First-principles data

At the r2SCAN level, HgTl3 (Pm-3m) shows a cell volume per atom of 28.8 Å³/atom.
According to r²SCAN+rVV10, TlIn4Bi3 (I4/mcm, tetragonal) has a cell volume per atom of 28.8 Å³/atom.